DFT-HSE06 gives Pd on Si's site in alpha-quartz SiO2 [P3221] a distance between Pd and its nearest neighbor O in the +1 charge state of 1.82 Å, a Pd displacement from the ideal lattice site, charge state +1 of 0.15 Å, a distance between Pd and its nearest neighbor O in the 0 charge state of 1.86 Å, a Pd displacement from the ideal lattice site, charge state 0 of 0.23 Å, a distance between Pd and its nearest neighbor O in the -1 charge state of 1.91 Å and a Pd displacement from the ideal lattice site, charge state -1 of 0.56 Å.
PBE0-D3(BJ)//ωB97X-D3(BJ) gives the gas-phase dissociative ionization e⁻ + MgCl(OiPr) → Mg(OiPr) + Cl⁺ + 2 e⁻ (remark: not checked against measurements) a thermodynamic energy threshold E<sub>thr</sub> at 0 K of 17.62 eV.
LDA on r2SCAN+rVV10 geometries predicts that substitutional Hf_Zr defect at the (100) 180° domain wall of Pca2_1 ZrO<sub>2</sub> (with the tetragonal pattern kept and the polar layers in register, charge 0, defect at (0, 0, 0) of the non-polar parent's cell, one defect per 51 Å² of wall) (remark: not checked against measurements; the fixed cell favours places midway through a step) has a defect binding energy at the domain wall, where positive values favour binding of 0.000 eV.
rev-vdW-DF2 predicts that the band of the rock of CH3 bonded to N (mixed with the antisymmetric N-C stretch of CH3 bonded to N; the 2nd highest in wavenumber of 3 such; 10 modes per cell) at the reacting site after the step N-H* + Hf(NMe2)4 → N-Hf(NMe2)3* + HNMe2 on AlN(10-10), with one NH2 on each top Al and one H on each top N (0.9 nm² cell) (remark: not checked against measurements; the product may have lower forms) has a surface-normal component of the infrared intensity per cell of 8.1 km/mol.
PBEsol on r2SCAN geometries gives Ru on Cu's site at the extrinsic stacking fault on (111) in Cu [Fm-3m] (remark: not checked against measurements) an E<sub>seg</sub> at the site nearest the fault plane, negative for binding of 0.036 eV and a segregation energy at the lowest-energy site near the fault (negative = bound) of 0.014 eV.
B2GP-PLYP-D3(BJ)//ωB97X-D3(BJ) gives the gas-phase ion-pair formation e⁻ + Si(SiMe3)Cl2 → Si(SiMe3)Cl⁺ + Cl⁻ + e⁻ (remark: not checked against measurements) a thermodynamic energy threshold E<sub>thr</sub> at 0 K of 7.52 eV.
rev-vdW-DF2 gives an adlayer of BH on Ru(10-15) (1.35 nm² cell) a φ (coverage 0.7 nm⁻²) of 4.91 eV, an average net Bader charge on each adsorbate at 0.7 nm^-2 of -0.19 e, a φ (coverage 3.0 nm⁻²) of 5.02 eV, an average net Bader charge on each adsorbate at 3.0 nm^-2 of -0.10 e, a φ (coverage 5.9 nm⁻²) of 5.19 eV and an average net Bader charge on each adsorbate at 5.9 nm^-2 of -0.12 e.
LAK on r2SCAN geometries predicts that a Ga atom (bonded to 4 O; 3.99 Å from the defect) at an O vacancy holding two H (charge +2; as one H on metal and a hydroxyl; the missing O was bonded to 3 In and 1 Ga; nearest metals Ga at 1.9 Å, In at 2.3 Å, In at 2.4 Å, In at 2.6 Å and In at 3.5 Å) in a-InGaZnO<sub>4</sub> at a low density of 5.53 g/cm³ (remark: such values missed their lab check; a learned potential made the glass; includes a lasting rearrangement of the glass) has a ⁷¹Ga NMR quadrupolar coupling parameter C_Q of 17.9 MHz.
HSE06 on r2SCAN geometries predicts that an In atom (bonded to 6 O at 2.12 to 2.37 Å) in a-In–Ga–Zn–O with cation ratio In:Ga:Zn = 3:2:1 (defect-free, quenched sample 1) (remark: such values missed their lab check, which had only other elements; a learned potential made the glass) has a ¹¹⁵In NMR quadrupolar coupling parameter C_Q of 301 MHz.
unimolecular rate theory on PBE0-D3(BJ) gives gaseous MoOBr (10 Pa in 100 Pa of N2) (remark: the same calculation in ωB97M-V missed its lab check on main-group rates) a log10 of an upper bound on the summed rates of all one-step unimolecular decomposition channels in s⁻¹ at 100 °C of -45.3, a log10 of an upper bound on the summed rates of all one-step unimolecular decomposition channels in s⁻¹ at 200 °C of -33.7, a log10 of an upper bound on the summed rates of all one-step unimolecular decomposition channels in s⁻¹ at 300 °C of -26.2 and a log10 of an upper bound on the summed rates of all one-step unimolecular decomposition channels in s⁻¹ at 400 °C of -20.9.
r2SCAN+rVV10 gives iodoethane adsorbed on bare W(110) surface (1.13 nm² cell) an energy of molecular adsorption, with negative values meaning bound of -1.55 eV.
RPBE//rev-vdW-DF2 gives MoCp adsorbed on Mo(110) precovered with 10.7 O per nm² (1.12 nm² cell) (remark: the same calculation in rev-vdW-DF2 missed its lab check on clean surfaces; the layer has a lower arrangement that the search missed; it binds differently on the clean surface) a change in adsorption energy relative to the clean surface (positive = weaker binding) of -0.16 eV.
rev-vdW-DF2//r2SCAN+rVV10 gives the reaction AsH2C(CH3)3(g) → AsHC(CH3)3* + H* (dissociative adsorption) at the two atoms of one dimer (bare Si and bare Si) on otherwise Cl-terminated Si(001)-(2×1) (2.36 nm² cell) (remark: not checked against measurements) a reactant adsorption energy (negative if bound) of -1.66 eV and a reaction energy ΔE<sub>r</sub> with respect to the isolated reactants of -2.34 eV.
HSE06 on r2SCAN geometries predicts that a Zn atom (bonded to 3 O; to 4 O without the defect; 2.53 Å from the defect) at an O vacancy holding one H (charge -1; as H on metal; the missing O was bonded to 2 In, 1 Ga and 1 Zn; nearest metals In at 1.5 Å, In at 1.8 Å, In at 2.6 Å, In at 2.8 Å and Ga at 3.4 Å) in a-In–Ga–Zn–O with cation ratio In:Ga:Zn = 2:3:1 (remark: such values missed their lab check; a learned potential made the glass; metals trap two of the electrons, and in HSE06 such forms are almost never as stable as charge +1) has a ⁶⁷Zn quadrupole coupling constant (C_Q) of 50.8 MHz.
DFT (LDA) gives antimony-doped wurtzite AlN (33.3% of cation sites) (stress-free, one quasi-random Al32Sb16N48 cell) (remark: the same calculation in HSE06 missed its lab check) a calculated energy gap (counting any defect levels) of 0.38 eV.
r2SCAN + a Boltzmann-Landauer line model predicts that a polycrystalline fluorite NiSi2 interconnect line with no liner (trench twice as deep as wide, 295 K, diffuse walls, grains as long as the conductor is wide) (remark: not checked against measurements; some of the line model's inputs missed their lab checks; the comparison may favor copper; the grain boundaries' resistance may not be converged) has a normalized line resistance vs. a Cu line with a 2 nm liner, 10 nm wide trench of 2.85, a normalized line resistance vs. a Cu line with a 2 nm liner, 20 nm wide trench of 4.90 and a normalized line resistance vs. a Cu line with a 2 nm liner, 50 nm wide trench of 6.32.
DFT-r2SCAN gives an O atom (bonded to 1 In and 2 Ga; 3.31 Å from the defect) at an O vacancy holding one H (charge +1; as H on metal; the missing O was bonded to 3 In; nearest metals In at 2.0 Å, In at 2.2 Å, In at 2.5 Å, Ga at 3.4 Å and In at 3.4 Å) in amorphous In-Ga mixed oxide with a molar In-to-Ga ratio of 1:1 (remark: not checked against measurements; a learned potential made the glass; without the cell's charged background, about 0.2 eV higher per unit of positive charge; with the core hole its sign may differ) a ΔE<sub>B</sub>(O 1s, initial state) with respect to the pristine-film O average of 0.24 eV and a change in the atom's initial-state O 1s binding energy on introducing the defect of 0.16 eV.
HSEsol predicts that a La vacancy defect (VLa) in rhombohedral perovskite lanthanum aluminium oxide (in its lowest form at each charge) (remark: rough, as the host's stress is far from linear; not checked against measurements) has a rate of change with pressure of E<sub>T</sub> − E<sub>V</sub> for the (-2/-3) level of 1 meV/GPa and a pressure coefficient of the depth of the (-2/-3) charge transition level below the conduction band edge of -12 meV/GPa.
RPBE//rev-vdW-DF2 predicts that an acac adlayer on Al/Rh-terminated RhAl(110) (1.77 nm² cell, acac: acetylacetonate) (remark: not checked against measurements; the surface itself rearranges; at best metastable in rev-vdW-DF2) has an integral formation energy per adsorbate at 5.1 nm⁻² coverage, vs. CH<sub>4</sub>(g), H<sub>2</sub>O(g) and H<sub>2</sub>(g) of 7.37 eV.
r2SCAN with a full core hole gives an O atom (neighbours Zn at 1.96 Å (which has 4 O), Zn at 2.02 Å (5 O), In at 2.13 Å (6 O), In at 2.16 Å (6 O)) in amorphous In-Ga-Zn oxide (In:Ga:Zn = 5:1:3) (defect-free, quenched sample 2, 1 eV broadening, energy scale calibrated to ZnO's measured peak) (remark: such values missed their lab check; a learned potential made the glass) a leading-edge position of the O K-edge XAS at σ<sub>abs</sub> = 0.25 Mb of 531.94 eV, an E<sub>centroid</sub> (O K-edge XAS, 528–548 eV) of 538.44 eV, an E<sub>peak</sub> (O K-edge XAS, peak 1 of 2) of 535.4 eV and a hν at the 2nd of 2 O K-edge absorption maxima of 537.5 eV.
rev-vdW-DF2//r2SCAN+rVV10 gives the reaction Zn* + 2 Cl* + CH3OH(g) → Zn vacancy + ZnCl(OCH3)(g) + HCl(g) at a top Zn atom (originally bonded to 4 Cl) on (100)-oriented δ-ZnCl<sub>2</sub> surface (1.82 nm² cell) (remark: r2SCAN+rVV10 missed its lab check on which materials etch) an energy of the overall reaction per atom removed of 3.18 eV.
DFT-r2SCAN gives an O atom (bonded to 2 In and 2 Zn; 3.41 Å from the defect) at an O vacancy (charge +2; the missing O was bonded to 3 In and 1 Zn; nearest metals In at 2.0 Å, In at 2.2 Å, In at 2.6 Å, Zn at 2.8 Å and Zn at 2.9 Å) in amorphous In-Zn mixed oxide with a molar In-to-Zn ratio of 1:3 (remark: not checked against measurements; a learned potential made the glass; includes a lasting rearrangement of the glass; without the cell's charged background, about 0.2 eV higher per unit of positive charge; with the core hole its sign may differ) a ΔE<sub>B</sub>(O 1s, initial state) with respect to the pristine-film O average of 0.54 eV and a change in the atom's initial-state O 1s binding energy on introducing the defect of 0.09 eV.
RPBE//rev-vdW-DF2 predicts that the decomposition of C<sub>2</sub>H<sub>5</sub>* into CH<sub>3</sub>* + CH<sub>2</sub>* on the Si-terminated (021) facet of TiSi<sub>2</sub> in the C49 structure (cell axes a < c < b) (remark: not checked against measurements) has a surface reaction energy ΔE, each adsorbate in its own cell of 0.09 eV.
CCSD(T)//ωB97X-D3(BJ) predicts that the dissociation of an isolated COF<sub>2</sub> molecule into FCO and F⁻ upon capture of a free electron (remark: not checked against measurements) has a thermodynamic energy threshold E<sub>thr</sub> at 0 K of 1.83 eV.
r2SCAN-D4/SMD//B3LYP-D4 with no outer waters gives the aqueous conversion of [VCl2(OH)(H2O)3] (octahedral, triplet) to [VCl2(OH)(H2O)2] (trigonal bipyramidal, triplet) (balanced by liquid water) (remark: not checked against measurements) a standard Gibbs energy change at 25 °C of 11.0 kJ/mol.
ωB97M-V/SMD//B3LYP-D4 predicts that the first transition state in the aqueous cleavage of the Ge-Ge bond of Ge(GeH3)(OH)2-GeH3 (a cluster model of germanium) by water (helped by F⁻) (3 further explicit waters, etchant at 1 mol/L, direct path with no adduct; at this point: Ge-O forms, Ge-Ge breaks and H transfer) has a Ge–Ge(leaving group) Wiberg bond index of 0.14, an IAO partial charge of the central Ge of 1.29 e, an IAO-derived partial atomic charge on the Ge being displaced of -0.39 e and a Wiberg bond order of the Ge–O bond being formed of 0.68.
DFT-r2SCAN predicts that an O atom (bonded to 4 In; 3.91 Å from the defect) at interstitial H (charge -1; as H on metal; nearest metals In at 2.0 Å, In at 2.0 Å, In at 2.3 Å, Zn at 3.0 Å and Zn at 3.0 Å) in amorphous In-Ga-Zn oxide (In:Ga:Zn = 4:2:3) (remark: not checked against measurements; a learned potential made the glass; usually not the lowest form at this charge; includes a lasting rearrangement of the glass; without the cell's charged background, about 0.2 eV higher per unit of positive charge; with the core hole its sign may differ) has a ΔE<sub>B</sub>(O 1s, initial state) with respect to the pristine-film O average of -0.36 eV and a change in the atom's initial-state O 1s binding energy on introducing the defect of 0.10 eV.
RPBE at r2SCAN's lattice gives the P–H complex (P<sub>Si</sub>–H<sub>i</sub>) in β-trisilicon tetranitride (charge -2, C1 symmetry, local vibrational mode: the 2nd highest of 2, a bend or wag of H across its bond to N) a harmonic wavenumber ν̃ of 1194 cm-1.
scalar-relativistic r2SCAN predicts that an isolated pair of neutral P and Zn atoms (lowest electronic state found, classical scattering by the repulsive part of the potential, Zn striking P at rest, by laboratory energy) (remark: not checked against measurements) has a nuclear stopping cross-section S<sub>n</sub>(E) at E = 311 eV of 410 eV Å², a nuclear stopping cross-section S<sub>n</sub>(E) at E = 933 eV of 730 eV Å², a nuclear stopping cross-section S<sub>n</sub>(E) at E = 3111 eV of 1260 eV Å² and a nuclear stopping cross-section S<sub>n</sub>(E) at E = 9332 eV of 1770 eV Å².
PBE0-D3(BJ)/SMD//B3LYP-D4 gives H<sub>3</sub>O⁺-assisted Si–O bond cleavage by HF in the low-k organosilicate cluster model Si(CH<sub>3</sub>)<sub>3</sub>-OH in aqueous solution (3 further explicit waters, etchant at 1 mol/L, its parts already together, direct path with no adduct) (remark: this method missed its lab check) a largest free energy barrier at 25 °C measured from the reactants or any preceding minimum of 61.5 kJ/mol and a log10 of the per-bond transition state theory rate in s⁻¹ at 25 °C with 1 M preformed etchant complex of 2.0.
DFT-HSE06 gives La/Nb co-doped tetragonal ZrO<sub>2</sub> (P42/nmc) with 12.5% La and 12.5% Nb on the cation sites (stress-free, one quasi-random Zr24La4Nb4O64 cell) (remark: not checked against measurements; the tetragonal cell is distorted, and is tetragonal only on average) a smallest pseudocubic lattice constant of 5.156 Å, a middle pseudocubic lattice parameter of 5.166 Å and a longest cell edge in the pseudocubic setting of 5.250 Å.
LAK on r2SCAN geometries gives an In atom (bonded to 6 O; 3.84 Å from the defect) at interstitial H (charge -1; as H on metal; nearest metals In at 1.9 Å, In at 1.9 Å, In at 2.6 Å, In at 2.6 Å and In at 3.8 Å) in In<sub>2</sub>O<sub>3</sub> in the amorphous state (remark: such values missed their lab check, which had only other elements; a learned potential made the glass; usually not the lowest form at this charge) a ¹¹⁵In NMR quadrupolar coupling parameter C_Q of 328 MHz.